- TiV2C3 [P-3m1]: PBEsol electrical resistivity at 300 K 37.1 μΩ-cm
- Zr5N2 [C2/c]: r2SCAN electrical resistivity at 300 K 97.9 μΩ-cm
- Sc2RuZn3 [R-3m, #166]: r2SCAN electrical resistivity at 300 K 24.7 μΩ-cm
- Hf3ZrN [Pm, #6]: r2SCAN electrical resistivity at 300 K 50.8 μΩ-cm